Calculated properties

* tetragonal SrRuSi3 (space group I4mm), neutral vacancy on the silicon sublattice (4-fold site), supercell size: 25 atoms: r2SCAN mean radial shift ⟨Δr⟩ of the defect's first neighbours (negative if inward) 0.072 Å, greatest distance moved by any host atom 0.126 Å
* tetragonal HfNi9Si2 (space group P4/mmm), neutral vacancy on the nickel sublattice (site 2 of 4), supercell size: 48 atoms: r2SCAN mean radial shift ⟨Δr⟩ of the defect's first neighbours (negative if inward) -0.047 Å, greatest distance moved by any host atom 0.124 Å
* In6N3PAs2 (space group Cm), neutral In-on-As antisite (site 2 of 2), 36-atom cell: r2SCAN mean radial shift ⟨Δr⟩ of the defect's first neighbours (negative if inward) 0.115 Å, greatest distance moved by any host atom 0.239 Å
* rhombohedral LiLuS2 (space group R-3m), neutral vacancy on the sulfur sublattice, supercell size: 28 atoms: r2SCAN mean radial shift ⟨Δr⟩ of the defect's first neighbours (negative if inward) 0.025 Å, greatest distance moved by any host atom 0.092 Å